Calculated properties

Compound & Space group & System & Theory & Remark & Result \\
\hline
orthorhombic V2SiGe & Pmmm & - & DFT (PBE) & doubtful & mean carrier speed at the Fermi energy 3.971 10⁵ m/s \\
indium monoselenide (InSe) & - & isolated sheet, -1.2% in-plane uniaxial strain perpendicular to the shortest lattice vector & PBE0@PBE & - & theoretical energy gap 2.85 eV \\
pyrophanite (manganese titanate) & R-3 & - & SCAN & doubtful & CBM effective mass 2.71 m_e \\
tetragonal TaSbO5 & I4mm & P = 5 GPa & DFT (PBE) & - & volume 18.0 Å³/atom \\